Simulation summary

## In3Rh (space group Pnma)
DFT-r2SCAN results
reflectance (450 nm): 54 %
reflectance (550 nm): 56 %
reflectance (633 nm): 56 %
reflectance (650 nm): 56 %

## Al2SrSi2 (space group P-3m1)
DFT-r2SCAN results
reflectance (450 nm): 50 %
reflectance (550 nm): 43 %
reflectance (633 nm): 42 %
reflectance (650 nm): 42 %

## Sc2PdO (space group C2/m)
DFT-r2SCAN results
reflectance (450 nm): 33 %
reflectance (550 nm): 38 %
reflectance (633 nm): 48 %
reflectance (650 nm): 49 %

## Ni3As (space group I-4)
DFT-r2SCAN results
reflectance (450 nm): 46 %
reflectance (550 nm): 53 %
reflectance (633 nm): 57 %
reflectance (650 nm): 57 %

## SrCaZn4 (space group F-43m)
DFT-r2SCAN results
reflectance (450 nm): 71 %
reflectance (550 nm): 67 %
reflectance (633 nm): 81 %
reflectance (650 nm): 82 %

## ZnCu4Pt5 (space group P4/mmm)
DFT-r2SCAN results
reflectance (450 nm): 54 %
reflectance (550 nm): 57 %
reflectance (633 nm): 64 %
reflectance (650 nm): 65 %

## Zn3Pt2Ni2 (space group C2/m)
DFT-r2SCAN results
reflectance (450 nm): 55 %
reflectance (550 nm): 60 %
reflectance (633 nm): 63 %
reflectance (650 nm): 63 %

## Al3Zr3Si2 (space group P-62m)
DFT-r2SCAN results
reflectance (450 nm): 50 %
reflectance (550 nm): 54 %
reflectance (633 nm): 53 %
reflectance (650 nm): 52 %